initially bare Si(100), with buckled dimers (p(2×2)), then modified (added HF: 1.7 per nm²), recoil ejection of H from the surface, kick along the outward normal to the H atom, which has 1 H-Si bond to the surface and lies 0.07 Å below the highest atom, 1.18 nm² cell at 0 K / r2SCAN (remark: this method missed its lab check on differences between elements' cohesive energies) / unrelaxed removal energy of neutral H (all atoms fixed): 3.48 eV
surface obtained by adding 1.5 Cl atoms per nm² to bare Cu(111), recoil ejection of Cl from the surface, topmost Cl, bonded to 3 Cu atoms of the slab, initial velocity along the outward normal, 0.66 nm² supercell, T = 0 K / r2SCAN (remark: this method missed its lab check on differences between elements' cohesive energies) / unrelaxed removal energy of neutral Cl (all atoms fixed): 3.47 eV
Si0.5Ge0.5(100), with OH on each dimer's Si and H on its Ge, on alternate sides of the row, recoil ejection of H from the surface, momentum imparted along the outward normal to the topmost atom, H, held to the surface by 1 H-O bond, 1.22 nm² surface cell at 0 K / HSE06 on r²SCAN geometries (remark: not checked against measurements) / unrelaxed removal energy of neutral H (all atoms fixed): 4.68 eV
α-cristobalite SiO2(101) surface with 4.9 F atoms per nm², recoil ejection of O from the surface, primary knock-on atom O, 1.42 Å deeper than the outermost atom, 2 O–Si bonds to the slab, directed along the normal toward vacuum, 1.63 nm² cell, 0 K / RPBE on r²SCAN geometries (remark: not checked against measurements) / unrelaxed removal energy of neutral O (all atoms fixed): 8.74 eV
initially bare TiN(100), then modified (N replaced by O: 1.4 per nm²), recoil ejection of TiO from the surface, kick along the outward normal to the group TiO as a whole with ligands that it shared with its neighbours, which has 4 Ti-N and 4 O-Ti bonds to the surface and whose Ti lies 0.20 Å below the highest atom, 0.71 nm² cell at 0 K / r²SCAN+rVV10 on r²SCAN geometries (remark: not checked against measurements) / unrelaxed binding energy of TiO (cost of removal as a neutral unit, all atoms fixed): 12.90 eV
β-Si3N4(0001) surface with 6.0 NH2/nm² and 6.0 NH/nm², recoil ejection of H from the surface, momentum imparted along the outward normal to the topmost atom, H, held to the surface by 1 H-N bond, 1.50 nm² surface cell at 0 K / r²SCAN+rVV10 on r²SCAN geometries (remark: not checked against measurements) / unrelaxed removal energy of neutral H (all atoms fixed): 4.92 eV
amorphous HfO2 with 6.7 OH per nm², then modified (OH replaced by F: 0.8 per nm²), recoil ejection of HfF from the surface, whole HfF group kicked along the outward surface normal, 6 Hf–O bonds to the surface, group's Hf atom 1.67 Å below the topmost atom, 1.19 nm² cell, 0 K / PBEsol on r²SCAN geometries (remark: not checked against measurements; a learned potential made the glass) / unrelaxed binding energy of HfF (cost of removal as a neutral unit, all atoms fixed): 20.05 eV
Cl-passivated 2×1 Ge(100) surface with each dimer atom capped by a single Cl, recoil ejection of Cl from the surface, momentum imparted along the outward normal to the topmost atom, Cl, held to the surface by 1 Cl-Ge bond, 1.28 nm² surface cell at 0 K / r²SCAN+rVV10 on r²SCAN geometries (remark: the same calculation in r2SCAN missed its lab check on differences between elements' cohesive energies) / unrelaxed removal energy of neutral Cl (all atoms fixed): 3.63 eV
bare 4H-SiC(11-20), recoil ejection of C from the surface, topmost C, bonded to 3 Si atoms of the slab, initial velocity along the outward normal, 1.07 nm² supercell, T = 0 K / HSE06 on r²SCAN geometries (remark: not checked against measurements) / unrelaxed removal energy of neutral C (all atoms fixed): 9.36 eV